Relaxed structures from a DFT study of atomic I adsorbed on Si-terminated IrSi(011) (axes b < a < c) precovered with 4.4 PF3 per nm²

They can include metastable forms and reference structures, such as a clean host or a free molecule. Learned potentials proposed many of the starting structures, and made any amorphous part.

A slab (F21IIr48P7Si48), relaxed in rev-vdW-DF2 with the first 48 atoms held:
125
Lattice="13.176 0 0 -5.5698 11.9409 0 0 0 22.5" pbc="T T F"
Si 6.923 2.416 6
Si -0.296 2.818 6
Si 2.237 5.401 6
Si 8.194 5.803 6
Si -2.449 8.386 6
Si 3.507 8.788 6
Si 6.04 11.371 6
Si -1.179 11.774 6
Ir 0.398 0.6 6.788
Ir 4.62 2.107 6.788
Ir 8.888 3.585 6.788
Ir -0.066 5.092 6.788
Ir 4.201 6.571 6.788
Ir 8.423 8.078 6.788
Ir -0.485 9.556 6.788
Ir 3.737 11.063 6.788
Ir 6.696 0.194 7.05
Ir 10.963 1.672 7.05
Ir 2.009 3.179 7.05
Ir 6.277 4.657 7.05
Ir -2.677 6.164 7.05
Ir 1.59 7.643 7.05
Ir 5.812 9.15 7.05
Ir -3.096 10.628 7.05
Si 2.703 0.961 7.837
Si 8.66 1.364 7.837
Si 11.193 3.947 7.837
Si 3.973 4.349 7.837
Si 6.506 6.932 7.837
Si -0.713 7.334 7.837
Si 1.82 9.917 7.837
Si 7.777 10.319 7.837
Si 12.434 0.724 8.916
Si 5.215 1.126 8.916
Si 7.747 3.709 8.916
Si 0.528 4.111 8.916
Si 3.061 6.694 8.916
Si 9.018 7.096 8.916
Si -1.625 9.68 8.916
Si 4.331 10.082 8.916
Ir 10.131 0.415 9.704
Ir 1.222 1.894 9.704
Ir 5.444 3.401 9.704
Ir 9.712 4.879 9.704
Ir 0.758 6.386 9.704
Ir 5.025 7.864 9.704
Ir -3.929 9.371 9.704
Ir 0.339 10.849 9.704
Ir 7.539 1.501 9.903
Ir -1.38 2.983 9.899
Ir 2.849 4.491 9.902
Ir 7.1 5.965 9.896
Ir -1.84 7.466 9.897
Ir 2.42 8.951 9.895
Ir 6.647 10.449 9.898
Ir -2.274 11.926 9.878
Si 3.519 2.262 10.686
Si 0.095 8.631 10.75
Si 9.471 2.676 10.758
Si -1.128 5.222 10.764
Si 4.775 5.665 10.771
Si 7.351 8.211 10.772
Si 2.685 11.187 10.751
Si -4.627 11.656 10.77
Si 6.188 2.456 11.825
Si 8.533 5.14 11.841
Si -0.819 11.014 11.828
Si 5.295 11.402 11.848
Si 0.092 2.077 11.908
Si 1.461 5.408 11.864
Si 3.866 8.094 11.853
Si -3.221 8.406 11.851
Ir -3.144 10.79 12.418
Ir 6.876 0.224 12.464
Ir 10.94 1.856 12.494
Ir 2.141 3.214 12.506
Ir 6.264 4.837 12.497
Ir -2.515 6.221 12.487
Ir 1.573 7.8 12.481
Ir 5.988 9.207 12.515
Ir 4.198 1.267 12.7
Ir 8.285 2.81 13.215
Ir -0.525 4.259 13.186
Ir 3.644 5.813 13.18
Ir 8 7.256 13.218
Ir -1.045 8.813 13.181
Ir 3.304 10.224 13.194
Ir 7.467 11.832 13.189
Si 9.111 0.61 13.329
Si 4.404 3.546 13.288
Si 10.292 4.033 13.337
Si 8.23 9.595 13.348
Si 0.968 9.997 13.331
Si -0.276 6.589 13.357
Si 5.653 7.014 13.357
Si 1.97 1.022 13.626
P 7.492 2.622 15.272
P 3.138 5.665 15.328
P 8.216 6.643 15.328
P -1.596 8.982 15.309
P 3.392 9.68 15.332
P 6.849 11.73 15.312
P -0.522 3.84 15.357
F 6.108 3.238 15.729
F 10.926 0.04 15.779
F -2.992 9.501 15.828
I 3.14 0.906 15.879
F 7.243 1.188 15.884
F 9.466 5.837 15.862
F 1.718 6.017 15.926
F 2.361 8.628 15.912
F 11.566 2.872 15.981
F 7.099 5.743 15.996
F 4.691 9.116 16.019
F 0.731 3.315 16.145
F 3.328 4.284 16.071
F 7.09 10.384 16.108
F -1.512 7.711 16.241
F -0.669 9.916 16.181
F -0.844 5.074 16.282
F 4.02 6.508 16.326
F -0.082 0.732 16.372
F 8.381 3.19 16.439
F 8.216 7.77 16.424
F 3.069 10.813 16.375

A slab (F21IIr48P7Si48), relaxed in rev-vdW-DF2 with the first 48 atoms held:
125
Lattice="13.176 0 0 -5.5698 11.9409 0 0 0 22.5" pbc="T T F"
Si 6.923 2.416 6
Si -0.296 2.818 6
Si 2.237 5.401 6
Si 8.194 5.803 6
Si -2.449 8.386 6
Si 3.507 8.788 6
Si 6.04 11.371 6
Si -1.179 11.774 6
Ir 0.398 0.6 6.788
Ir 4.62 2.107 6.788
Ir 8.888 3.585 6.788
Ir -0.066 5.092 6.788
Ir 4.201 6.571 6.788
Ir 8.423 8.078 6.788
Ir -0.485 9.556 6.788
Ir 3.737 11.063 6.788
Ir 6.696 0.194 7.05
Ir 10.963 1.672 7.05
Ir 2.009 3.179 7.05
Ir 6.277 4.657 7.05
Ir -2.677 6.164 7.05
Ir 1.59 7.643 7.05
Ir 5.812 9.15 7.05
Ir -3.096 10.628 7.05
Si 2.703 0.961 7.837
Si 8.66 1.364 7.837
Si 11.193 3.947 7.837
Si 3.973 4.349 7.837
Si 6.506 6.932 7.837
Si -0.713 7.334 7.837
Si 1.82 9.917 7.837
Si 7.777 10.319 7.837
Si 12.434 0.724 8.916
Si 5.215 1.126 8.916
Si 7.747 3.709 8.916
Si 0.528 4.111 8.916
Si 3.061 6.694 8.916
Si 9.018 7.096 8.916
Si -1.625 9.68 8.916
Si 4.331 10.082 8.916
Ir 10.131 0.415 9.704
Ir 1.222 1.894 9.704
Ir 5.444 3.401 9.704
Ir 9.712 4.879 9.704
Ir 0.758 6.386 9.704
Ir 5.025 7.864 9.704
Ir -3.929 9.371 9.704
Ir 0.339 10.849 9.704
Ir 7.539 1.502 9.902
Ir -1.38 2.983 9.899
Ir 2.849 4.493 9.9
Ir 7.099 5.962 9.895
Ir -1.84 7.466 9.899
Ir 2.42 8.95 9.897
Ir 6.648 10.45 9.898
Ir -2.276 11.924 9.879
Si 3.524 2.261 10.684
Si 9.468 2.678 10.758
Si -1.13 5.223 10.765
Si 4.775 5.664 10.77
Si 7.353 8.21 10.766
Si 0.095 8.632 10.751
Si 2.687 11.186 10.752
Si -4.624 11.652 10.775
Si 6.18 2.458 11.826
Si 8.527 5.138 11.841
Si -0.823 11.019 11.827
Si 5.299 11.402 11.85
Si 0.086 2.074 11.903
Si 1.46 5.409 11.861
Si 3.862 8.095 11.853
Si -3.226 8.409 11.852
Ir -3.144 10.796 12.436
Ir 6.873 0.224 12.459
Ir 10.938 1.857 12.492
Ir 2.136 3.211 12.487
Ir 6.258 4.84 12.502
Ir -2.523 6.218 12.493
Ir 1.573 7.8 12.489
Ir 5.984 9.204 12.502
Ir 4.195 1.27 12.705
Ir 8.28 2.808 13.212
Ir -0.527 4.26 13.177
Ir 3.638 5.808 13.183
Ir 7.995 7.261 13.207
Ir -1.048 8.815 13.17
Ir 3.308 10.23 13.201
Ir 7.466 11.829 13.204
Si 9.11 0.611 13.323
Si 4.398 3.548 13.298
Si 10.285 4.033 13.338
Si 0.967 9.998 13.316
Si -0.279 6.588 13.351
Si 5.646 7.016 13.362
Si 8.227 9.598 13.352
Si 1.962 1.035 13.624
P 7.512 2.583 15.277
P -0.524 3.815 15.343
P 3.112 5.675 15.323
P 8.197 6.717 15.333
P -1.565 8.95 15.31
P 6.802 11.698 15.31
P 3.336 9.714 15.351
I 3.209 0.967 15.845
F 6.123 3.167 15.757
F 6.231 10.322 15.843
F 11.243 0.702 15.882
F 7.299 1.131 15.873
F 2.544 4.335 15.934
F -3.013 9.257 15.869
F 0.28 2.65 16.035
F 11.256 3.528 16.047
F 7.266 5.614 15.971
F 9.558 6.218 15.959
F 2.091 6.657 16.01
F 4.219 8.568 15.983
F 1.963 9.306 16.034
F -1.25 7.711 16.241
F -0.778 10.019 16.156
F -0.094 4.984 16.309
F 4.305 5.848 16.34
F 8.405 3.143 16.444
F 7.88 7.85 16.382
F 3.677 10.858 16.376
F -5.342 11.895 16.478

A slab (F21IIr48P7Si48), relaxed in rev-vdW-DF2 with the first 48 atoms held:
125
Lattice="13.176 0 0 -5.5698 11.9409 0 0 0 22.5" pbc="T T F"
Si 6.923 2.416 6
Si -0.296 2.818 6
Si 2.237 5.401 6
Si 8.194 5.803 6
Si -2.449 8.386 6
Si 3.507 8.788 6
Si 6.04 11.371 6
Si -1.179 11.774 6
Ir 0.398 0.6 6.788
Ir 4.62 2.107 6.788
Ir 8.888 3.585 6.788
Ir -0.066 5.092 6.788
Ir 4.201 6.571 6.788
Ir 8.423 8.078 6.788
Ir -0.485 9.556 6.788
Ir 3.737 11.063 6.788
Ir 6.696 0.194 7.05
Ir 10.963 1.672 7.05
Ir 2.009 3.179 7.05
Ir 6.277 4.657 7.05
Ir -2.677 6.164 7.05
Ir 1.59 7.643 7.05
Ir 5.812 9.15 7.05
Ir -3.096 10.628 7.05
Si 2.703 0.961 7.837
Si 8.66 1.364 7.837
Si 11.193 3.947 7.837
Si 3.973 4.349 7.837
Si 6.506 6.932 7.837
Si -0.713 7.334 7.837
Si 1.82 9.917 7.837
Si 7.777 10.319 7.837
Si 12.434 0.724 8.916
Si 5.215 1.126 8.916
Si 7.747 3.709 8.916
Si 0.528 4.111 8.916
Si 3.061 6.694 8.916
Si 9.018 7.096 8.916
Si -1.625 9.68 8.916
Si 4.331 10.082 8.916
Ir 10.131 0.415 9.704
Ir 1.222 1.894 9.704
Ir 5.444 3.401 9.704
Ir 9.712 4.879 9.704
Ir 0.758 6.386 9.704
Ir 5.025 7.864 9.704
Ir -3.929 9.371 9.704
Ir 0.339 10.849 9.704
Ir 7.539 1.503 9.9
Ir -1.379 2.984 9.899
Ir 2.849 4.493 9.903
Ir 7.1 5.964 9.902
Ir -1.841 7.465 9.901
Ir 2.421 8.951 9.895
Ir 6.647 10.448 9.9
Ir -2.275 11.926 9.878
Si 3.519 2.265 10.685
Si 0.096 8.63 10.747
Si 2.689 11.186 10.746
Si 9.472 2.677 10.755
Si -1.133 5.225 10.77
Si 4.781 5.66 10.776
Si 7.351 8.212 10.777
Si -4.628 11.657 10.772
Si 6.179 2.462 11.824
Si 8.533 5.142 11.843
Si -0.822 11.016 11.826
Si 5.301 11.403 11.849
Si 0.096 2.078 11.911
Si 1.456 5.41 11.863
Si 3.869 8.098 11.851
Si -3.221 8.408 11.855
Ir 6.879 0.223 12.448
Ir -3.146 10.794 12.419
Ir 10.945 1.856 12.493
Ir 2.144 3.218 12.505
Ir 6.265 4.832 12.527
Ir -2.516 6.225 12.51
Ir 1.574 7.803 12.48
Ir 5.987 9.21 12.527
Ir 4.198 1.267 12.694
Ir 8.29 2.806 13.193
Ir -0.521 4.263 13.182
Ir 3.641 5.817 13.165
Ir 8.003 7.26 13.217
Ir -1.044 8.822 13.177
Ir 3.308 10.229 13.195
Ir 7.471 11.838 13.198
Si 9.113 0.61 13.321
Si 4.403 3.544 13.311
Si 10.295 4.032 13.332
Si 8.231 9.598 13.349
Si 0.973 9.998 13.311
Si -0.276 6.596 13.36
Si 5.65 7.019 13.353
Si 1.974 1.03 13.63
P 7.541 2.612 15.267
P 3.116 5.727 15.312
P 8.181 6.654 15.334
P -1.568 9.042 15.306
P 6.864 11.719 15.323
P -0.525 3.849 15.355
P 3.338 9.767 15.355
F 6.752 1.321 15.709
F 10.946 0.034 15.802
F 9.007 5.39 15.819
F -2.909 9.685 15.822
I 3.15 0.998 15.886
F 6.554 3.663 15.909
F 1.679 6.058 15.884
F 11.592 2.849 15.974
F 2.294 8.742 15.96
F 3.346 4.383 16.109
F 6.851 6.347 16.135
F 4.614 9.257 16.121
F 7.105 10.36 16.104
F 0.735 3.372 16.162
F -0.571 9.923 16.158
F -0.903 5.081 16.265
F 3.953 6.639 16.286
F -1.566 7.778 16.25
F 2.968 10.965 16.312
F -0.054 0.706 16.388
F 8.621 2.603 16.413
F 8.77 7.672 16.374

A slab (F21IIr48P7Si48), relaxed in rev-vdW-DF2 with the first 48 atoms held:
125
Lattice="13.176 0 0 -5.5698 11.9409 0 0 0 22.5" pbc="T T F"
Si 6.923 2.416 6
Si -0.296 2.818 6
Si 2.237 5.401 6
Si 8.194 5.803 6
Si -2.449 8.386 6
Si 3.507 8.788 6
Si 6.04 11.371 6
Si -1.179 11.774 6
Ir 0.398 0.6 6.788
Ir 4.62 2.107 6.788
Ir 8.888 3.585 6.788
Ir -0.066 5.092 6.788
Ir 4.201 6.571 6.788
Ir 8.423 8.078 6.788
Ir -0.485 9.556 6.788
Ir 3.737 11.063 6.788
Ir 6.696 0.194 7.05
Ir 10.963 1.672 7.05
Ir 2.009 3.179 7.05
Ir 6.277 4.657 7.05
Ir -2.677 6.164 7.05
Ir 1.59 7.643 7.05
Ir 5.812 9.15 7.05
Ir -3.096 10.628 7.05
Si 2.703 0.961 7.837
Si 8.66 1.364 7.837
Si 11.193 3.947 7.837
Si 3.973 4.349 7.837
Si 6.506 6.932 7.837
Si -0.713 7.334 7.837
Si 1.82 9.917 7.837
Si 7.777 10.319 7.837
Si 12.434 0.724 8.916
Si 5.215 1.126 8.916
Si 7.747 3.709 8.916
Si 0.528 4.111 8.916
Si 3.061 6.694 8.916
Si 9.018 7.096 8.916
Si -1.625 9.68 8.916
Si 4.331 10.082 8.916
Ir 10.131 0.415 9.704
Ir 1.222 1.894 9.704
Ir 5.444 3.401 9.704
Ir 9.712 4.879 9.704
Ir 0.758 6.386 9.704
Ir 5.025 7.864 9.704
Ir -3.929 9.371 9.704
Ir 0.339 10.849 9.704
Ir 7.539 1.502 9.903
Ir -1.38 2.984 9.901
Ir 2.849 4.492 9.9
Ir 7.1 5.963 9.896
Ir -1.84 7.467 9.899
Ir 2.419 8.95 9.897
Ir 6.649 10.451 9.898
Ir -2.276 11.924 9.878
Si 3.525 2.259 10.687
Si 9.469 2.678 10.759
Si -1.131 5.225 10.766
Si 4.776 5.664 10.771
Si 7.353 8.211 10.767
Si 0.095 8.633 10.752
Si 2.686 11.187 10.754
Si -4.623 11.652 10.775
Si 6.179 2.46 11.827
Si 8.529 5.139 11.842
Si -0.821 11.024 11.828
Si 5.299 11.405 11.85
Si 0.086 2.076 11.902
Si 1.461 5.411 11.861
Si 3.863 8.099 11.852
Si -3.224 8.412 11.852
Ir -3.141 10.8 12.437
Ir 6.874 0.227 12.464
Ir 10.938 1.858 12.495
Ir 2.137 3.214 12.488
Ir 6.26 4.844 12.504
Ir -2.523 6.221 12.496
Ir 1.575 7.803 12.492
Ir 5.984 9.208 12.502
Ir 4.196 1.276 12.712
Ir 8.281 2.811 13.212
Ir -0.527 4.261 13.177
Ir 3.638 5.811 13.185
Ir 7.994 7.264 13.206
Ir -1.047 8.815 13.172
Ir 3.308 10.232 13.203
Ir 7.466 11.831 13.205
Si 9.111 0.612 13.326
Si 4.4 3.553 13.301
Si 10.285 4.036 13.339
Si -0.278 6.588 13.35
Si 8.227 9.601 13.35
Si 0.967 10 13.317
Si 5.645 7.021 13.36
Si 1.958 1.039 13.622
P 7.516 2.59 15.278
P -0.522 3.811 15.342
P 3.108 5.678 15.325
P 8.19 6.719 15.333
P -1.569 8.945 15.311
P 6.808 11.695 15.313
P 3.338 9.716 15.353
I 3.226 0.967 15.835
F 6.121 3.163 15.755
F 6.235 10.32 15.845
F 11.255 0.7 15.894
F 7.316 1.139 15.881
F 2.543 4.337 15.935
F -3.018 9.26 15.863
F 0.285 2.646 16.031
F 11.259 3.516 16.044
F 7.248 5.621 15.966
F 9.545 6.207 15.961
F 2.083 6.657 16.01
F 4.22 8.568 15.984
F 1.965 9.31 16.037
F -1.269 7.699 16.238
F -0.779 10.003 16.168
F -0.097 4.977 16.312
F 4.298 5.856 16.345
F 8.403 3.161 16.444
F 7.879 7.852 16.383
F 3.682 10.859 16.377
F -5.328 11.884 16.477

A slab (F21IIr48P7Si48), relaxed in rev-vdW-DF2 with the first 48 atoms held:
125
Lattice="13.176 0 0 -5.5698 11.9409 0 0 0 22.5" pbc="T T F"
Si 6.923 2.416 6
Si -0.296 2.818 6
Si 2.237 5.401 6
Si 8.194 5.803 6
Si -2.449 8.386 6
Si 3.507 8.788 6
Si 6.04 11.371 6
Si -1.179 11.774 6
Ir 0.398 0.6 6.788
Ir 4.62 2.107 6.788
Ir 8.888 3.585 6.788
Ir -0.066 5.092 6.788
Ir 4.201 6.571 6.788
Ir 8.423 8.078 6.788
Ir -0.485 9.556 6.788
Ir 3.737 11.063 6.788
Ir 6.696 0.194 7.05
Ir 10.963 1.672 7.05
Ir 2.009 3.179 7.05
Ir 6.277 4.657 7.05
Ir -2.677 6.164 7.05
Ir 1.59 7.643 7.05
Ir 5.812 9.15 7.05
Ir -3.096 10.628 7.05
Si 2.703 0.961 7.837
Si 8.66 1.364 7.837
Si 11.193 3.947 7.837
Si 3.973 4.349 7.837
Si 6.506 6.932 7.837
Si -0.713 7.334 7.837
Si 1.82 9.917 7.837
Si 7.777 10.319 7.837
Si 12.434 0.724 8.916
Si 5.215 1.126 8.916
Si 7.747 3.709 8.916
Si 0.528 4.111 8.916
Si 3.061 6.694 8.916
Si 9.018 7.096 8.916
Si -1.625 9.68 8.916
Si 4.331 10.082 8.916
Ir 10.131 0.415 9.704
Ir 1.222 1.894 9.704
Ir 5.444 3.401 9.704
Ir 9.712 4.879 9.704
Ir 0.758 6.386 9.704
Ir 5.025 7.864 9.704
Ir -3.929 9.371 9.704
Ir 0.339 10.849 9.704
Ir 3.3 0 9.907
Ir 7.541 1.5 9.899
Ir -1.386 2.996 9.907
Ir 2.847 4.486 9.895
Ir 7.102 5.967 9.883
Ir -1.838 7.458 9.93
Ir 2.422 8.959 9.904
Ir 6.656 10.452 9.91
Si 7.351 8.217 10.743
Si 3.553 2.245 10.77
Si 9.47 2.667 10.77
Si -1.122 5.231 10.808
Si 4.767 5.674 10.759
Si 0.093 8.652 10.794
Si 2.682 11.2 10.768
Si -4.588 11.632 10.79
Si 0.074 2.172 11.847
Si 6.164 2.453 11.849
Si 8.573 5.099 11.802
Si 1.492 5.473 11.846
Si -3.133 8.505 11.827
Si 3.904 8.112 11.861
Si -0.809 11.134 11.857
Si 5.316 11.417 11.856
Ir 6.89 0.275 12.501
Ir 10.979 1.865 12.51
Ir 2.187 3.279 12.496
Ir 6.274 4.853 12.459
Ir 1.611 7.855 12.52
Ir 5.994 9.225 12.55
Ir -2.5 6.291 12.585
Ir -3.075 10.846 12.555
Ir 8.017 7.304 12.939
Ir 4.2 1.319 13.213
Ir 8.339 2.847 13.174
Ir -0.492 4.329 13.21
Ir 3.665 5.858 13.191
Ir 3.339 10.252 13.197
Ir 7.467 11.816 13.211
Si 9.14 0.632 13.339
Si 4.44 3.639 13.329
Si 10.347 4.032 13.339
Ir -1.013 8.858 13.26
Si 0.986 10.047 13.35
Si 1.85 1.104 13.355
Si -0.201 6.644 13.394
Si 5.713 7.023 13.385
Si 8.268 9.589 13.36
I 9.311 6.283 15.102
P 7.806 2.763 15.325
P 3.198 5.748 15.346
P 3.449 9.758 15.345
P 4.281 0.889 15.375
P -0.359 3.803 15.358
P -1.459 8.848 15.432
P 6.975 11.698 15.36
F 0.562 2.658 15.936
F 6.384 3.184 15.88
F 4.351 8.607 15.941
F 11.478 0.69 16.047
F 2.646 4.41 15.976
F 6.507 10.321 15.986
F -2.313 11.817 16.019
F 5.578 0.388 16.106
F 7.941 1.367 16.058
F 11.49 3.388 16.119
F 2.199 6.731 16.064
F -2.86 9.193 16.08
F 2.113 9.389 16.108
F 3.952 2.093 16.339
F 4.423 5.914 16.33
F -1.138 7.54 16.275
F -0.585 9.803 16.328
F 3.882 10.903 16.334
F 0.548 0.004 16.374
F 8.652 3.555 16.395
F 0.05 4.947 16.36

A slab (F21Ir48P7Si48), relaxed in rev-vdW-DF2 with the first 48 atoms held:
124
Lattice="13.176 0 0 -5.5698 11.9409 0 0 0 22.5" pbc="T T F"
Si 6.923 2.416 6
Si -0.296 2.818 6
Si 2.237 5.401 6
Si 8.194 5.803 6
Si -2.449 8.386 6
Si 3.507 8.788 6
Si 6.04 11.371 6
Si -1.179 11.774 6
Ir 0.398 0.6 6.788
Ir 4.62 2.107 6.788
Ir 8.888 3.585 6.788
Ir -0.066 5.092 6.788
Ir 4.201 6.571 6.788
Ir 8.423 8.078 6.788
Ir -0.485 9.556 6.788
Ir 3.737 11.063 6.788
Ir 6.696 0.194 7.05
Ir 10.963 1.672 7.05
Ir 2.009 3.179 7.05
Ir 6.277 4.657 7.05
Ir -2.677 6.164 7.05
Ir 1.59 7.643 7.05
Ir 5.812 9.15 7.05
Ir -3.096 10.628 7.05
Si 2.703 0.961 7.837
Si 8.66 1.364 7.837
Si 11.193 3.947 7.837
Si 3.973 4.349 7.837
Si 6.506 6.932 7.837
Si -0.713 7.334 7.837
Si 1.82 9.917 7.837
Si 7.777 10.319 7.837
Si 12.434 0.724 8.916
Si 5.215 1.126 8.916
Si 7.747 3.709 8.916
Si 0.528 4.111 8.916
Si 3.061 6.694 8.916
Si 9.018 7.096 8.916
Si -1.625 9.68 8.916
Si 4.331 10.082 8.916
Ir 10.131 0.415 9.704
Ir 1.222 1.894 9.704
Ir 5.444 3.401 9.704
Ir 9.712 4.879 9.704
Ir 0.758 6.386 9.704
Ir 5.025 7.864 9.704
Ir -3.929 9.371 9.704
Ir 0.339 10.849 9.704
Ir 3.302 0.001 9.891
Ir 7.54 1.502 9.908
Ir -1.379 2.985 9.902
Ir 2.846 4.49 9.911
Ir 7.101 5.967 9.898
Ir -1.838 7.466 9.899
Ir 2.42 8.953 9.903
Ir 6.65 10.452 9.897
Si 3.512 2.275 10.708
Si 9.471 2.678 10.768
Si -1.123 5.228 10.776
Si 4.779 5.665 10.782
Si 7.352 8.21 10.767
Si 0.099 8.631 10.766
Si 2.683 11.191 10.763
Si -4.613 11.649 10.76
Si 6.208 2.48 11.828
Si 8.552 5.149 11.845
Si -3.194 8.416 11.845
Si -0.795 11.047 11.835
Si 5.289 11.416 11.849
Si 0.081 2.142 11.873
Si 1.468 5.452 11.877
Si 3.869 8.102 11.86
Ir 6.887 0.252 12.494
Ir 10.95 1.876 12.505
Ir 6.284 4.857 12.516
Ir -2.495 6.239 12.501
Ir 1.579 7.833 12.521
Ir 5.994 9.213 12.505
Ir -3.112 10.807 12.459
Ir 2.154 3.261 12.575
Ir 4.212 1.299 12.749
Ir 8.303 2.836 13.233
Ir -0.503 4.291 13.212
Ir 3.653 5.832 13.194
Ir 8.015 7.261 13.218
Ir -1.037 8.854 13.212
Ir 3.327 10.249 13.201
Ir 7.453 11.82 13.152
Si 9.126 0.635 13.35
Si 4.446 3.57 13.307
Si 8.236 9.589 13.319
Si 0.987 10.025 13.349
Si 1.917 1.042 13.375
Si 10.316 4.049 13.353
Si -0.275 6.625 13.396
Si 5.667 7.031 13.373
P 7.519 2.664 15.294
P 3.185 5.674 15.35
P 8.32 6.676 15.322
P -1.587 9.195 15.32
P 3.465 9.72 15.339
P 6.986 11.729 15.314
P -0.444 3.847 15.374
F 6.169 3.34 15.768
F 9.514 5.757 15.806
F -2.901 9.933 15.798
F 11.142 0.138 15.93
F 7.212 1.238 15.899
F 11.693 2.84 16.016
F 1.779 6.033 15.976
F 2.44 8.688 15.964
F 4.776 9.145 15.998
F 0.843 3.328 16.115
F 3.381 4.28 16.075
F 7.168 5.919 16.097
F -0.571 10.096 16.134
F 7.209 10.37 16.095
F 0.262 0.676 16.275
F -0.765 5.063 16.327
F 4.085 6.503 16.344
F -1.65 7.987 16.334
F 8.53 7.831 16.37
F 3.196 10.876 16.373
F 8.438 3.187 16.46
